DFT results

At the r²SCAN level, the F-decorated V_O near the interface of Al-doped HfO<sub>2</sub>/SiO<sub>2</sub> on Si(001) (0.5 Å into the amorphous SiO2 from interface 2, the first interface of SiO2 with HfO2) (remark: one site in one model; includes a wider rearrangement of the stack; not checked against measurements) shows an energy gained by binding F, relative to interstitial F 1.5 Å into a-SiO<sub>2</sub>, for E<sub>F</sub> at the Si valence-band edge of 1.56 eV.